{"formula": "tungsten(IV) sulfide", "case": "2D sheet, -0.75% in-plane uniaxial strain perpendicular to the shortest lattice vector", "xc": "PBEsol", "work function [eV]": 5.70}
{"formula": "VCrBr6", "case": "sheet", "xc": "HSE06", "remark": "doubtful: the run may have ended in a false, metastable or unconverged electronic or spin state", "work function [eV]": 6.31}
{"formula": "NaGaSSe", "case": "sheet", "xc": "PBE", "remark": "doubtful", "work function [eV]": 7.37}
{"formula": "carbon", "case": "2D sheet, +1.5% in-plane uniaxial strain perpendicular to the shortest lattice vector", "xc": "PBEsol", "remark": "doubtful", "work function [eV]": 4.37}
{"formula": "copper dichloride", "case": "2D sheet", "xc": "PBEsol", "remark": "doubtful", "work function [eV]": 6.42}
{"formula": "AgGaSSe", "case": "2D sheet", "xc": "HSEsol", "remark": "doubtful: this k-mesh is coarse for a metal", "work function [eV]": 6.00}
{"formula": "TiGePTe2", "case": "2D sheet", "xc": "rev-vdW-DF2", "remark": "doubtful", "work function [eV]": 4.62}
{"formula": "ZrSeTe", "case": "sheet", "xc": "PBEsol", "work function [eV]": 4.95}
{"formula": "iridium molybdenum oxide (IrMoO4)", "case": "2D sheet", "xc": "PBEsol", "work function [eV]": 6.54}
{"formula": "HfSnS2Se2", "case": "2D sheet, +2% in-plane uniaxial strain perpendicular to the shortest lattice vector", "xc": "PBEsol", "remark": "doubtful", "work function [eV]": 5.91}
{"formula": "ruthenium chromium chloride (RuCrCl6)", "case": "2D sheet", "xc": "PBEsol", "work function [eV]": 6.00}
{"formula": "tungsten tantalum telluride (WTaTe4)", "case": "2D sheet", "xc": "PBEsol", "work function [eV]": 4.78}
{"formula": "Si3GeSSe7", "case": "sheet", "xc": "PW91", "remark": "doubtful", "work function [eV]": 5.53}
{"formula": "tantalum molybdenum oxide (TaMoO4)", "case": "2D sheet, both in-plane lattice constants changed by -1.5%", "xc": "LDA+U", "work function [eV]": 7.76}
{"formula": "CrSSe", "case": "2D sheet", "xc": "MS2", "remark": "doubtful", "work function [eV]": 6.04}
{"formula": "copper nickel oxide (CuNiO4)", "case": "2D sheet", "xc": "r²SCAN", "work function [eV]": 8.01}
{"formula": "ordered Hf0.5Ti0.5Se2", "case": "2D sheet, uniaxially strained by +1% along a shortest lattice vector", "xc": "LDA", "work function [eV]": 5.55}
{"formula": "Ta4SeTe", "case": "sheet, +1.5% uniaxial strain in its plane, at right angles to a shortest lattice vector", "xc": "PBEsol", "work function [eV]": 3.91}
{"formula": "hafnium tin telluride (HfSnTe4)", "case": "2D sheet", "xc": "revPBE", "work function [eV]": 4.89}
{"formula": "molybdenum rhenium sulfide (MoReS4)", "case": "2D sheet, both in-plane lattice constants changed by +0.8%", "xc": "PBE", "work function [eV]": 4.43}
{"formula": "FeCrO4", "case": "sheet, -3% uniaxial strain in its plane, at right angles to a shortest lattice vector", "xc": "PBE+U", "remark": "doubtful", "work function [eV]": 7.54}
{"formula": "molybdenum(IV) telluride", "case": "2D sheet", "xc": "PBEsol", "work function [eV]": 4.53}
{"formula": "Fe2SbPSe6", "case": "2D sheet", "xc": "PBEsol", "remark": "doubtful", "work function [eV]": 4.50}
{"formula": "titanium tin selenide (TiSnSe4)", "case": "2D sheet", "xc": "r²SCAN", "work function [eV]": 5.94}
{"formula": "ordered TiTe1.5S0.5", "case": "2D sheet, both in-plane lattice constants changed by +3%", "xc": "r²SCAN", "work function [eV]": 5.24}
{"formula": "hafnium niobium selenide (HfNbSe4)", "case": "2D sheet", "xc": "PBEsol", "work function [eV]": 5.04}
{"formula": "ordered W0.5Mo0.5O3", "case": "2D sheet, both in-plane lattice constants changed by -1.5%", "xc": "PBEsol", "remark": "doubtful", "work function [eV]": 7.92}
{"formula": "Hf2ZrSnSe8", "case": "sheet", "xc": "PBE", "work function [eV]": 5.65}
{"formula": "MoTeSe", "case": "2D sheet, in the SnTeSe lattice", "xc": "PBEsol", "work function [eV]": 4.98}
{"formula": "Fe2AsCl", "case": "2D sheet, uniaxially strained by +0.8% along a shortest lattice vector", "xc": "PBEsol", "remark": "doubtful", "work function [eV]": 5.27}
{"formula": "tungsten rhenium sulfide (WReS4)", "case": "2D sheet", "xc": "WC", "work function [eV]": 4.36}
{"formula": "Ti2VS4Se2", "case": "2D sheet, in the Hf2VS4Se2 lattice", "xc": "PBE", "work function [eV]": 5.83}